| formula | case | theory | remark | result |
|---|---|---|---|---|
| β-Si3N4(0001) with mixed NH2 (6.0 per nm²) and NH (6.0 per nm²) termination | reaction N-WCl4* + NH3 → N-WCl3(NH2)* + HCl (co-reactant's ligand exchange; following N-H* + WCl5 → N-WCl4* + HCl; the grafted W is bonded to one N of the surface; one surface proton has also moved), A = 1.50 nm² per surface cell | ωB97M-V//r2SCAN+rVV10 | r2SCAN+rVV10 missed its lab check on barriers | activation barrier relative to the adsorbed state 1.28 eV; energy of the transition state above the separated reactants 0.27 eV; reverse reaction barrier measured from an intermediate 0.62 eV; overall activation energy, largest rise from any state to a later one, with desorption included 1.74 eV |
| Si0.5Ge0.5(100)-(2×1) with its dimer atoms each bearing one H | etch step (*Ge)2Ge(OH)2 + H2O(g) → (*Ge)Ge(OH)3 + *GeH (H2O breaking the Ge-Ge back bond; once the site has reacted with 1 H2O), surface area of 1.22 nm² per cell | ωB97M-V//r2SCAN+rVV10 with a CCSD(T) cluster correction | r2SCAN+rVV10 missed its lab check on barriers; one random arrangement of the alloy | activation barrier relative to the adsorbed state 1.79 eV; ΔE_TS (relative to the separated reactants) 1.32 eV; energy barrier for the back reaction 1.15 eV |
| Cu(100) whose terrace holds 1.0 Cl atoms per nm² | etch step *CuCl + *Cl → CuCl2(g) (the Cu is an adatom, and takes Cl from the terrace), surface area of 1.01 nm² per cell | rev-vdW-DF2//r2SCAN+rVV10 | not checked against measurements; a higher saddle may lie on the way | barrier height 0.16 eV; E_TS − E_products(ads) 0.18 eV |
| clean strained Ge(001)-(2×1), ε_∥ = −3.0% | reaction GeH4(g) → GeH3* + H* (dissociative adsorption) at the two atoms of one dimer (bare Ge and bare Ge), A = 2.41 nm² per surface cell | rev-vdW-DF2//r2SCAN+rVV10 | r2SCAN+rVV10 missed its lab check on barriers | activation barrier relative to the adsorbed state 0.73 eV; energy of the transition state above the separated reactants 0.45 eV; activation energy for the back reaction 1.73 eV; overall energy barrier (largest rise from any state to a later one) 0.73 eV |
| clean iridium (111) surface | reaction Hf(NMe2)4 → Hf(NMe2)3* + NMe2* (dissociative adsorption), A = 1.02 nm² per surface cell | rev-vdW-DF2//r2SCAN+rVV10 | r2SCAN+rVV10 missed its lab check on barriers; a higher saddle may lie on the way; crowded by its periodic images; the saddle covers only a later part of the step | activation barrier relative to the adsorbed state 0.74 eV; energy of the transition state above the separated reactants -2.63 eV; activation energy for the back reaction 0.18 eV |
| OH-terminated amorphous SiO2 (4.1 OH nm⁻²) | reaction Mo(CO)6 → Mo(CO)5* + CO, A = 1.45 nm² per cell | HSE06-D3(BJ)//r2SCAN+rVV10 | r2SCAN+rVV10 missed its lab check on barriers; one patch of a glass that a learned potential made; the slab has a lower form | activation energy from the adsorbed state 1.14 eV; saddle-point energy relative to the isolated reactants 0.25 eV |
| otherwise hydrogen-covered Si0.75Ge0.25(001)-(2×1) surface, epitaxially strained to the Si lattice parameter (−1.0%) | reaction Cl* + H* → HCl(g) (recombinative desorption) at the two atoms of one dimer (Si-Cl and Ge-H), A = 2.36 nm² per surface cell | ωB97M-V//r2SCAN+rVV10 with a CCSD(T) cluster correction | r2SCAN+rVV10 missed its lab check on barriers; no saddle was found; one random arrangement of the alloy | forward activation energy 2.66 eV |
| Si(001)-(2×1) with SB steps having rebonded edges and H passivation away from the reaction site | reaction GeH3* + H* → GeH2* + H2(g) (elimination from an adsorbed fragment; the group's H leaves with the other site's H, and its Ge atom bonds to that site) at two neighbouring rebonded atoms at a step's foot (Si-GeH3 and Si-H), A = 4.73 nm² per surface cell | HSE06-D3(BJ)//r2SCAN+rVV10 | not checked against measurements | forward activation energy 2.77 eV; barrier for the back reaction of the adsorbed products 1.73 eV |
| amorphous Al2O3 with 7.2 OH per nm² | reaction O-H* + hexyne → O-(hexyne·H)* (hexyne = 3-hexyne), 1.11 nm² cell | rev-vdW-DF2//r2SCAN+rVV10 | r2SCAN+rVV10 missed its lab check on barriers; a lower path may exist; includes a surface proton's move; one patch of a glass that a learned potential made; the slab has a lower form | activation energy from the adsorbed state 1.60 eV |
| bare GaAs(001)-β2(2×4) | reaction 2 P (top layer) → P2(g) + a dimer vacancy (desorption of a group V dimer) at the two atoms of one dimer (bare P and bare P), topmost dimer, cell area 2.55 nm² | r2SCAN+rVV10 | not checked against measurements; a lower path may exist; no saddle was found | forward activation energy 3.21 eV |
| H-covered 4H-SiC(0001) | reaction SiH2Cl2(g) + H* → SiH2Cl* + HCl(g) (exchange with a surface group; the two bonds swap partners) at a surface Si atom, A = 0.98 nm² per surface cell | RPBE//r2SCAN+rVV10 | not checked against measurements | activation barrier relative to the adsorbed state 3.41 eV; energy of the transition state above the separated reactants 3.52 eV; barrier for the back reaction of the adsorbed products 2.08 eV; overall activation energy, largest rise from any state to a later one, with desorption included 3.52 eV |
| hydroxylated m-ZrO2(-111) with 4.5 bridging OH/nm² | reaction C4H9O2* + H2 → C4H10O2 + H* at a full inhibitor layer of butanal (bound by butanal + H* → C4H9O*; 3.0 per nm²), A = 1.33 nm² per cell | rev-vdW-DF2//r2SCAN+rVV10 | r2SCAN+rVV10 missed its lab check on layers' densities and losses; the reference surface relaxed to a lower form | activation energy from the adsorbed state 1.30 eV; saddle-point energy relative to the isolated reactants 1.20 eV; reaction energy from the separated reactants to the adsorbed products 1.07 eV; energy of the separated products relative to the separated reactants 2.52 eV; gaseous product desorption energy 1.45 eV |